## Ni7Cu (space group #225)
DFT (r2SCAN) results
electric field gradient Vzz at Cu: 0.00 ×10²¹ V/m²

## Y2Pd3Ga5 (space group Ibam)
DFT (r2SCAN) results
electric field gradient Vzz at Y: 3.41 ×10²¹ V/m²
EFG asymmetry (Y): 0.17

## Zr2RhB6 (space group #55)
DFT (r2SCAN) results
E_f: -0.8 eV per atom

## Au6Zn2In (space group #12)
DFT (r2SCAN) results
n(In 5p) per atom summed over filled states: 2.6
occupied In 5p band centre relative to EF: -4.01 eV